At the HSE level, In2AlBSb4 (Amm2) shows an energy of formation of 0.07 eV per atom.